{"formula": "Sr8Ca intermetallic", "sg": "I4/mmm", "case": "(001) surface plane, 11.8-Å-thick slab", "xc": "DFT (PBEsol)", "surface energy γ [J m⁻²]": 0.4}
{"formula": "Y5CS5", "sg": "C2/m", "case": "(100) surface plane, 11.5-Å-thick slab", "xc": "HSE12", "remark": "doubtful: it includes the strain energy of another functional's geometry", "surface energy γ [J m⁻²]": 1.4}
{"formula": "CuNiSbS3", "sg": "P212121", "case": "(010) surface, 11.1 Å film", "xc": "PET-OMat-S (machine-learned potential)", "surface energy γ [J m⁻²]": 0.5}
{"formula": "palladium silver boride Pd6Ag2B", "sg": "Fm-3m", "case": "(111) surface plane, 4.6-Å-thick slab", "xc": "PET-OMat-S (machine-learned potential)", "surface energy γ [J m⁻²]": 1.1}
{"formula": "francium lithium magnesium telluride FrLiMgTe2", "sg": "I-4m2", "case": "(100) surface plane, 6.9-Å-thick slab", "xc": "DFT (PBEsol)", "surface energy γ [J m⁻²]": 0.5}
{"formula": "Zr3Ir2PdAl3 intermetallic", "sg": "P-62m", "case": "(10-10) surface plane, 18.5-Å-thick slab", "xc": "DFT (r2SCAN)", "surface energy γ [J m⁻²]": 2.3}
{"formula": "uranium silicide U3Si", "sg": "I4/mcm", "case": "(101) surface plane, 7.3-Å-thick slab", "xc": "hybrid DFT (HSE06)", "remark": "doubtful: it includes the strain energy of another functional's geometry", "surface energy γ [J m⁻²]": 1.9}
{"formula": "manganese cobalt aluminum boride Mn2CoAl2B2", "sg": "Cmmm", "case": "(100) surface plane, 7.1-Å-thick slab", "xc": "PET-OMat-S (machine-learned potential)", "surface energy γ [J m⁻²]": 3.0}
{"formula": "nickel silicide Ni3Si4", "sg": "R-3m", "case": "(10-11) surface plane, 9.3-Å-thick slab", "xc": "DFT (r2SCAN)", "surface energy γ [J m⁻²]": 1.5}
{"formula": "LaPd2SbP", "sg": "P4/nmm", "case": "(100) surface plane, 6.7-Å-thick slab", "xc": "PET-OMat-S (machine-learned potential)", "surface energy γ [J m⁻²]": 0.8}
{"formula": "ZrPd2Au intermetallic", "sg": "I4/mmm", "case": "(100) surface plane, 4.0-Å-thick slab", "xc": "DFT (r2SCAN)", "surface energy γ [J m⁻²]": 1.9}
{"formula": "CaNiIn2", "sg": "Cmcm", "case": "(001) surface, 3.8 Å film", "xc": "AM05", "remark": "doubtful: it includes the strain energy of another functional's geometry", "surface energy γ [J m⁻²]": 1.2}
{"formula": "cadmium zinc oxide CdZn4O5", "sg": "I-4", "case": "(100) surface plane, 11.0-Å-thick slab", "xc": "r2SCAN+D4", "surface energy γ [J m⁻²]": 1.7}
{"formula": "hafnium zinc indium carbide Hf4ZnInC2", "sg": "P-6m2", "case": "(11-20) surface plane, 8.2-Å-thick slab", "xc": "DFT (r2SCAN)", "surface energy γ [J m⁻²]": 2.2}
{"formula": "Ti2InN MAX phase", "case": "(10-10) surface plane, 10.6-Å-thick slab", "xc": "DFT (PBEsol)", "surface energy γ [J m⁻²]": 2.4}
{"formula": "UAsTe", "sg": "P4/nmm", "case": "(100) surface plane, 10.2-Å-thick slab", "xc": "DFT (PBEsol)", "surface energy γ [J m⁻²]": 1.1}
{"formula": "molybdenum antimonide Mo2Sb3", "sg": "C2/m", "case": "(100) surface plane, 5.9-Å-thick slab", "xc": "MACE-MPA-0 (machine-learned potential)", "surface energy γ [J m⁻²]": 0.5}
{"formula": "Cd3Zn2S2Te3", "sg": "R3m", "case": "(11-20) surface plane, 6.4-Å-thick slab", "xc": "GAM", "remark": "doubtful: it includes the strain energy of another functional's geometry", "surface energy γ [J m⁻²]": 0.1}
{"formula": "Zr4NiZn3 intermetallic", "sg": "P4/mmm", "case": "(110) surface plane, 4.6-Å-thick slab", "xc": "hybrid DFT (HSE06)", "remark": "doubtful: it includes the strain energy of another functional's geometry", "surface energy γ [J m⁻²]": 1.7}
{"formula": "CdO", "sg": "Pm-3n", "case": "(111) surface, 3.6 Å film", "xc": "MACE-MPA-0+D3(BJ) (machine-learned potential)", "surface energy γ [J m⁻²]": 0.6, "experiment": "CdO (Fm-3m): mean surface energy 0.5 J/m² (rough surface enthalpy from heat of dissolution of powder, heat of solution calorimetry)"}
{"formula": "NaPdO6I", "sg": "P312", "case": "(11-20) surface plane, 5.1-Å-thick slab", "xc": "PET-OMat-S (machine-learned potential)", "surface energy γ [J m⁻²]": 1.0}
{"formula": "MoSiC2", "sg": "R3m", "case": "(11-20) surface plane, 6.2-Å-thick slab", "xc": "DFT (r2SCAN)", "surface energy γ [J m⁻²]": 2.0}
{"formula": "NaCl-type AmP", "case": "(001) surface plane, 11.3-Å-thick slab", "xc": "SCAN+rVV10", "remark": "doubtful: it includes the strain energy of another functional's geometry", "surface energy γ [J m⁻²]": 1.0}
{"formula": "titanium molybdenum carbide Ti5MoC6", "sg": "C2/m", "case": "(010) surface plane, 13.7-Å-thick slab", "xc": "WC", "remark": "doubtful: it includes the strain energy of another functional's geometry", "surface energy γ [J m⁻²]": 3.8}